Simulation summary

formula  symmetry  functional  result
CeCsSSe  No. 187  r²SCAN+rVV10 shifted to the HSE06 gap  n⊥c (λ = 589 nm) 2.13; refractive index along the c axis at 589 nm 2.05
AgF12In3Tl2  No. 166  r²SCAN shifted to the HSE06 gap  n⊥c (λ = 589 nm) 1.61; refractive index along the c axis at 589 nm 1.64
LiMoO4Si  No. 63  r²SCAN+U shifted to the HSE06 gap  na(589 nm) 1.94; RI at 589 nm (along b) 1.98; refractive index along the c axis at 589 nm 2.02
BeCdP4Sn2  No. 82  r²SCAN shifted to the HSE06 gap  n⊥c (λ = 589 nm) 3.63; refractive index along the c axis at 589 nm 3.67
BiMgO3  No. 146  r²SCAN shifted to the HSE06 gap  n⊥c (λ = 589 nm) 2.40; refractive index along the c axis at 589 nm 2.36
Br4Cs2I2Ti  No. 139  r²SCAN+rVV10 shifted to the HSE06 gap  n⊥c (λ = 589 nm) 2.38; refractive index along the c axis at 589 nm 2.59
Cl3IrTe6  No. 167  r²SCAN+rVV10 shifted to the HSE06 gap  n⊥c (λ = 589 nm) 3.76; refractive index along the c axis at 589 nm 4.22
K3S2Te  No. 189  r²SCAN+rVV10 shifted to the HSE06 gap  n⊥c (λ = 589 nm) 1.83; refractive index along the c axis at 589 nm 2.99
BaFPt  No. 166  r²SCAN shifted to the HSE06 gap  n⊥c (λ = 589 nm) 5.09; refractive index along the c axis at 589 nm 2.39
Ca3Ce2N6Th  No. 12  r²SCAN shifted to the HSE06 gap  principal index of refraction at λ = 589 nm with vibration direction 35° from c 2.74; RI at 589 nm (along b) 3.08; index of refraction at 589 nm along a principal axis tilted 47° from a 3.11
As2CoO10Te2  No. 2  r²SCAN+U shifted to the HSE06 gap  index of refraction at 589 nm along a principal axis tilted 15° from a 2.15; index of refraction at 589 nm for light polarized almost perpendicular to the ac-plane 2.30; principal index of refraction at λ = 589 nm with vibration direction 10° from c 2.41
Br2F4KSb  No. 84  r²SCAN shifted to the HSE06 gap  n⊥c (λ = 589 nm) 1.59; refractive index along the c axis at 589 nm 1.49
Hg2O(NO3)  P21/c  r²SCAN+rVV10 shifted to the HSE06 gap  principal index of refraction at λ = 589 nm with vibration direction 33° from c 2.07; RI at 589 nm (along b) 2.13; index of refraction at 589 nm along a principal axis tilted 22° from a 2.51
AgBaLaTe3  No. 63  r²SCAN+rVV10 shifted to the HSE06 gap  na(589 nm) 3.19; RI at 589 nm (along b) 3.20; refractive index along the c axis at 589 nm 3.16
CuHfInS4  No. 74  r²SCAN shifted to the HSE06 gap  na(589 nm) 3.24; RI at 589 nm (along b) 3.51; refractive index along the c axis at 589 nm 3.19
Cl7Ga2OSb  No. 11  r²SCAN+rVV10 shifted to the HSE06 gap  index of refraction at 589 nm along a principal axis tilted 20° from a 1.83; RI at 589 nm (along b) 1.87; principal index of refraction at λ = 589 nm with vibration direction 47° from c 1.87